DFT results

* moly disilicide (No. 139), interstitial Rh (Rhᵢ) diffusion: r2SCAN (remark: not checked against measurements; may not be converged with the cell's size) solution energy at the highest saddle point, relative to bulk Rh 6.85 eV